DFT results

Q: What does PBEsol give for tetragonal Ag₄Pd₄Ge (space group I4/mmm, No. 139)?
A: The lowest optical phonon at the zone centre (negative if imaginary) is 89.85 cm⁻¹.

Q: What does LDA give for orthorhombic KLaTi₂O₆ (space group Imm2, No. 44)?
A: The calculated smallest direct gap is 1.978 eV.